1. α-cristobalite SiO2(101) with 4.9 Si-H per nm², etch step (*O)3SiH + HF(g) + NH3(g) → (*O)2SiHF + *OH + NH3(g) (HF breaking the Si-O back bond, with NH3 as the proton's relay), 1.63 nm² surface cell: r²SCAN+rVV10 (remark: this method missed its lab check on barriers; a higher saddle may lie on the way; the saddle covers only a later part of the step) forward barrier from the adsorbed state 0.46 eV, relative TS energy (separated reactants = 0) -0.52 eV
2. initially bare Si(100), with buckled dimers (p(2×2)), then modified (added F: 16.9 per nm²), recoil ejection of SiF3 from the surface, kick along the outward normal to the group SiF3 as a whole, which has 1 Si-Si bond to the surface and whose Si lies 0.67 Å below the highest atom, 1.18 nm² cell at 0 K, one trajectory after a recoil of 4.183 eV: r²SCAN molecular dynamics restoring force on SiF₃ at 16.99 fs 2.16 eV/Å, restoring force on SiF₃ at 39.57 fs 2.19 eV/Å, restoring force on SiF₃ at 62.45 fs 1.93 eV/Å, restoring force on SiF₃ at 98.41 fs 0.66 eV/Å
3. corundum (Al₂O₃), Hf replacing Al, charge +1, atom: Al with 6 O at 1.83 to 2.02 Å, 2.8 Å from the defect: DFT (r2SCAN) QTAIM atomic charge of Al in the ground state 2.51 e, defect-induced change in the Bader charge on aluminum 0.00 e
4. Si0.5Ge0.5(100), with OH on each dimer's Si and H on its Ge, on alternate sides of the row, after replacing 3.3 OH per nm² by Cl, reaction OH(surface) + HCl(g) → Cl(surface) + H2O(g), 1.23 nm² surface cell: HSE06//r²SCAN+rVV10 (remark: r2SCAN+rVV10 missed its lab check on metals; one random arrangement of the alloy) ΔE_r averaged over coverage from 0 to this value -0.23 eV, mean energy change of the reaction on going from 2.4 nm⁻² to this coverage -0.21 eV
5. gas-phase dissociative electron attachment e⁻ + Mo(CO)2(CNMe) → Mo(CO)2⁻ + CNMe, CNMe: methyl isocyanide: ωB97M-V//ωB97X-D3(BJ) (remark: not checked against measurements) thermodynamic threshold (T = 0 K) 1.21 eV
6. sinoite (Si₂ON₂), In replacing Si: r²SCAN with HSE06 band edges + a polaron self-interaction correction (remark: this method missed its lab check on levels) zero-phonon line energy E_ZPL for capture of an electron by the defect with charge 0 5.16 eV, Franck–Condon shift for electron capture at charge 0 1.01 eV, average phonon energy for electron capture in charge state 0 88 meV, lower-bound Huang-Rhys factor for capture of an electron by the defect with charge 0 11.5, classical CC-diagram barrier to nonradiative electron trapping by a defect of charge 0 4.29 eV, full width at half maximum of the emission band at 300 K for electron capture at charge 0 0.72 eV
7. amorphous In-Ga-O with In:Ga = 3:1, O atom (bonded to 4 In at 2.09 to 2.31 Å) (the lower in coupling of 2 such), sample 1, generated by quenching, no defect introduced: r²SCAN with semicore states (remark: such values missed their lab check; a learned potential made the glass) ¹⁷O C_Q 2.16 MHz
8. wurtzite CoO(0001) with 5.7 bridging OH per nm² (a model of native cobalt oxide), reaction MoCl5 → MoCl4* + Cl* at a full inhibitor layer of butanethiol (bound by BuSH + OH* → C4H9S* + H2O; 5.7 per nm²), 1.40 nm² supercell, gas pressure 10 Pa: transition-state theory on HSE06-D3(BJ)//r²SCAN+rVV10 (remark: not checked against measurements; a higher saddle may lie on the way; a surface atom is drawn up, over an unknown barrier; from a constrained structure, not a true saddle; its electronic state is in doubt; other bonds change too; the product can fall back, so it assumes a further step that takes 1 s; the top may be a constrained point on the way into the layer; with estimated vibrations) log10 of the net rate per site in s⁻¹ at 250 °C, for this reaction in the absence of competing ones -18.9, log10 of the net rate per site in s⁻¹ at 400 °C, for this reaction in the absence of competing ones -14.7, log10 of the net rate per site in s⁻¹ at 550 °C, for this reaction in the absence of competing ones -12.0
9. BH₃* + F* → BH₂* + HF* on Ir(111): harmonic transition-state theory on rev-vdW-DF2 (remark: this method missed its lab check on barriers) log₁₀(k_1/s⁻¹), forward step, per site with θ = 1 for each adsorbed reactant, T = 200 °C 8.7, log₁₀(k_1/s⁻¹), forward step, per site with θ = 1 for each adsorbed reactant, T = 300 °C 9.5, log₁₀(k_1/s⁻¹), forward step, per site with θ = 1 for each adsorbed reactant, T = 400 °C 10.0, log10(k_rev/s⁻¹) at 300 °C, per site at unit coverages 8.4
10. V_O near the a-HfO₂/a-Al₂O₃ interface, in a-HfO₂ 3.0 Å from interface 2, at a site bound to 2 Hf, Fermi energy at the a-HfO₂ valence-band edge, against the isolated O₂ molecule: DFT (r2SCAN) (remark: one site in one model; a lower structure may be missing; not checked against measurements) formation energy of the +2 charge state 0.47 eV
11. bare Co(0001), reaction Ru(tmm)(CO)3 → Ru(tmm)(CO)2* + CO* (Ru(tmm)(CO)3 = tricarbonyl(trimethylenemethane)ruthenium) at a full inhibitor layer of aniline (bound by aniline → C6H6N* + ½ H2; 2.0 per nm²), 1.47 nm² cell, gas at 10 Pa: transition-state theory on r²SCAN+rVV10 (remark: not checked against measurements; from a constrained structure, not a true saddle; the inhibitors move aside, over an unknown barrier; the top may be a constrained point on the way into the layer; with estimated vibrations) lg(A/s⁻¹) for the forward reaction of the adsorbed reactant, T = 250 °C 12.1, log k (base 10, k in s⁻¹) for the surface reaction from the adsorbed state at 250 °C 4.9
12. monoclinic Ga₂O₃, pair made of a missing Ga atom and N replacing O, charge -1, spin 1/2, on the Ga site with 4 O at a mean 1.84 Å and the O site with 3 Ga at a mean 1.87 Å, about C1 symmetry, nucleus: Ga with 5 O at 1.92 to 2.01 Å and 1 N at 2.12 Å, part of the defect, 2.12 Å from the atom with the most spin: hybrid DFT (HSE06) (remark: this charge is never the stable one; the isotropic part lacks core polarization) ⁶⁹Ga A-tensor eigenvalue of least magnitude -50.6 MHz, ⁶⁹Ga principal hyperfine coupling constant (second largest in magnitude) -51.5 MHz, ⁶⁹Ga A-tensor eigenvalue of largest magnitude -52.5 MHz